| Formula | Symmetry | System | Theory | Remark | Substitution energy [eV] |
|---|---|---|---|---|---|
| chalcopyrite cadmium tin phosphide | I-42d, No. 122 | Ti-for-Sn substitution (TiSn), sublattice concentration 1/8 | r2SCAN+D3(BJ)-ATM+SOC | doubtful: it includes the strain energy of another functional's geometry | -0.92 |
| Zn2NiCo | Fm-3m, No. 225 | Pd-for-Ni substitution (PdNi), sublattice concentration 1/8 | DFT (r2SCAN) | - | -0.34 |